Calculated properties

DFT (r2SCAN) run on a-InGaZnO4 at a low density of 5.53 g/cm³, O atom (bonded to 2 In and 2 Zn; 2.70 Å from the defect) at interstitial H (charge +1; as a hydroxyl; nearest metals In at 2.6 Å, In at 2.6 Å, Ga at 2.8 Å, Zn at 3.1 Å and In at 3.1 Å) (remark: not checked against measurements; a learned potential made the glass; includes a lasting rearrangement of the glass; without the cell's charged background, about 0.2 eV higher per unit of positive charge; with the core hole its sign may differ) finished: ΔEB(O 1s, initial state) with respect to the pristine-film O average = -0.33 eV, initial-state oxygen 1s core-electron binding energy minus that of the same atom without the defect = -0.15 eV